DFT results

Calculations on the reaction O-Mn(EtCp)* + H2O + H2O → O-Mn(OH)* + EtCpH + H2O (co-reactant's ligand exchange; following O-H* + Mn(EtCp)2 → O-Mn(EtCp)* + EtCpH; the grafted Mn is bonded to one O and one OH of the surface) on α-cristobalite SiO2(101) with 4.9 single silanols per nm² (1.63 nm² cell) with transition-state theory on HSE06-D3(BJ)//r²SCAN+rVV10 (remark: r2SCAN+rVV10 missed its lab check on barriers; the products lie above the transition state) yield a log10[k(100 °C)/s⁻¹], starting from the adsorbed state of -1.7, a log10[k(200 °C)/s⁻¹], starting from the adsorbed state of 1.2, a log10[k(300 °C)/s⁻¹], starting from the adsorbed state of 3.1 and a log10[k(400 °C)/s⁻¹], starting from the adsorbed state of 4.4.

With LAK on r²SCAN geometries, we obtain for an O atom (bonded to 3 Ga at 1.85 to 1.93 Å) (the higher in coupling of 2 such) in amorphous indium gallium oxide with an atomic In:Ga ratio of 1:5 (melt-quench model no. 3, without defects) (remark: such values missed their lab check; a learned potential made the glass) a ¹⁷O quadrupolar coupling constant C_Q of 6.35 MHz.

With PBEsol ΔSCF on r²SCAN+rVV10 geometries, we obtain for a Si atom (in SiH3; bonded to 3 H, and to N of the surface) of reacted SiH4 (split into SiH3 (on N) and H (on Ga)) on pristine GaN (10-10) facet (θ = 1.01 nm⁻²) (remark: its lab check passed, but had no case like this; other products may be lower) a Si 2p3/2 binding energy (referenced to the vacuum level of the adsorbate-free surface, calibrated to one measured line) of 106.11 eV.

With r²SCAN on r²SCAN+rVV10 geometries, we obtain for a surface O atom (bonded to Hf, and to Si of the adsorbate; accepting an H bond from O; 0.3 Å below the adsorbate-free surface's top heavy atom) beside the adsorbed product of the step O-H* + SiH2(NEt2)2 → O-SiH2(NEt2)* + HNEt2 on (-111)-oriented monoclinic HfO2 with a hydroxylated surface holding 2.3 terminal OH, 2.3 bridged OH and 2.3 H2O per square nanometre (θ = 0.76 nm⁻²) (remark: the product may have lower forms) a Bader charge on O in the ground state of -1.51 e and a QTAIM charge of O in the presence of the core hole, including the hole's charge of -0.88 e.

With PBEsol on HSE06 geometries, we obtain for vanadium (V, which isn't a vacancy) on Zr's site in monoclinic ZrO2 in P21/c (charge -1, spin 1, about C1 symmetry, nucleus: V with 7 O at 2.02 to 2.33 Å, part of the defect and with the most spin) (remark: not checked against measurements) a quadrupole coupling constant e²qQ/h for ⁵¹V of -4.84 MHz.

With LAK with a full core hole on r²SCAN geometries, we obtain for an O atom (neighbours Ga at 1.91 Å (which has 5 O), In at 2.10 Å (5 O), In at 2.12 Å (6 O)) in amorphous In-Ga oxide (In:Ga = 1:1) (defect-free, quenched sample 8, 1 eV broadening, energy scale calibrated to ZnO's measured peak) (remark: not checked against measurements; a learned potential made the glass) a peak absorption cross section at the oxygen K edge (1st peak out of 3) of 0.97 Mb, an O K-edge XAS peak cross-section (peak 2 of 3) of 0.68 Mb and an O K-edge XANES peak cross-section (peak 3 of 3) of 0.60 Mb.

Calculations on the band of the O-H stretch of hydrogen-bonded OH bonded to two Zn (one mode per cell) at the reacting site after the step O-H* + AlMe3 → O-AlMe2* + CH4 on amorphous InGaZnO4 with 6.9 OH per nm² (1.2 nm² cell) with r²SCAN+rVV10 (remark: one small patch, and a learned potential made the glass; the product may have lower forms) yield a d_avg of the bonds involved in the stretching mode of 0.974 Å, a longitudinal Cartesian force constant between the bonded atoms of 44.2 eV/Å² and a length of the H···O hydrogen bond of 2.04 Å.

With r²SCAN with semicore states, we obtain for an O atom (bonded to 3 Ga at 1.83 to 1.97 Å) in amorphous phase of In-Ga-Zn-O with 1:4:1 cation stoichiometry (melt-quench model no. 6, without defects) (remark: such values missed their lab check; a learned potential made the glass) a ¹⁷O quadrupolar coupling constant C_Q of 5.84 MHz.

Calculations on one N2 molecule in GeSe2 with an amorphous structure (bottleneck of one cell, d(center–nearest atom) = 2.51 Å in the unperturbed host, guest–host d_min = 3.03 Å for N···Se) with PBE0-D3(BJ) on r²SCAN+rVV10 geometries (remark: not checked against measurements; a learned potential made the glass; the top is approximate, as no saddle converged) yield an E_a for permeation (highest transition state on the easiest route through the glass vs. the free gas) of 0.49 eV and an energy barrier for diffusion along the easiest path through the glass (highest point minus lowest-energy site) of 0.73 eV.

With r²SCAN+rVV10, we obtain for a neutral Ca atom on Ga's site in GaN(0001):H (θ_H = 0.75 ML, cell area 1.05 nm²) (remark: this method missed its lab check; includes a rearrangement of the surface; may include the trapping of the dopant's carrier; other bonds change too; the polar slab has an unscreened field) a covered-site surface segregation energy relative to the fifth atomic layer (negative if favorable) of -1.93 eV.

With one-shot HSE06 on r²SCAN+rVV10 orbitals and geometries, we obtain for a freestanding (101)-oriented Hf0.5Zr0.5O2 thin film 8 cation layers thick, cut from the ferroelectric orthorhombic Pca2_1 phase (peroxo species formed by adding 3 O to each surface of a 37 Å² cell, c-axis polarization, Hf and Zr occupying alternate cation planes) (remark: not checked against measurements) a parent bulk phase energy with the monoclinic (P21/c) bulk set to zero of 66.1 meV per cation.

With HISS, we obtain for an As vacancy near the heterointerface of In0.5Al0.5As grown pseudomorphically on In0.5Ga0.5As(001) (6.6 Å deep in In0.5Ga0.5As from interface 1, site coordinated by 2 Ga and 2 In) (remark: one site in one model; the defect moves or rebonds away from this site; not converged with the cell's size; the same calculation in HSE06 missed its lab check) a U_eff = E(q+1) + E(q−1) − 2E(q) at q = -2 of -0.27 eV.